Simulation summary

HSE06 on r2SCAN geometries run on amorphous-phase InGaZnO4, O atom (bonded to 3 Ga; to 1 In and 2 Ga without the defect; 2.89 Å from the defect) at interstitial H (charge -1; as H on metal; nearest metals In at 1.8 Å, Zn at 2.0 Å, Ga at 2.9 Å, Ga at 3.0 Å and Ga at 3.2 Å) (remark: such values missed their lab check; a learned potential made the glass; usually not the lowest form at this charge; includes a lasting rearrangement of the glass) finished: C_Q(¹⁷O) = 5.42 MHz